First-principles data

Calculations on LaTiGe (P4/nmm, No. 129) with r2SCAN yield a density of 6.03 g/cm³, an energy above competing phases of 6 meV/atom, a cohesive energy of 4.89 eV/atom and a states at Fermi level of 0.50 per eV per atom.

With r2SCAN, we obtain for TiAlGe (P4/nmm, No. 129) a density of 4.91 g/cm³, an energy above competing phases of 49 meV/atom, a cohesive energy of 4.50 eV/atom and a states at Fermi level of 0.49 per eV per atom.

Calculations on RbCuO (I4/mmm, No. 139) with r2SCAN yield a net moment of 0.0 μB/atom.

Calculations on a (310) slab of CoTe₃ (Im-3, No. 204) with r2SCAN+rVV10 yield a surface energy of 0.4 J/m2.

Calculations on Cs₂GaNbSe₅ (C2, No. 5) with r2SCAN+rVV10 yield a density of 4.80 g/cm³, an energy above competing phases of 20 meV/atom and a cohesive energy of 3.92 eV/atom.

Calculations on AuScW₂O₈ (C2/c, No. 15) with r2SCAN yield a shear modulus of 48 GPa and a Young's modulus of 122 GPa.

Calculations on a (100) slab of Mg₂₆BeO₂₇ (Fm-3m, No. 225) with r2SCAN+rVV10 yield an ionization energy of 5.3 eV.

With r2SCANh, we obtain for La₁₆TbIr₁₅O₄₈ (P1, No. 1) an energy above competing phases of 64 meV/atom.

Calculations on CeTe₂O₆ (P2₁/c, No. 14) with r2SCAN yield a net moment of 0.0 μB/atom.

Calculations on the (114) surface of Hf2Sb (I4/mmm) with PBEsol yield a surface energy of 1.4 J/m2.

Calculations on the (301) surface of Co8Ge (I4/mmm) with r2SCAN yield a work function of 4.9 eV.

Calculations on In₃O₂(OH)₄F (P2₁/m, No. 11) with HSE06+D3 yield a theoretical band gap of 4.1 eV.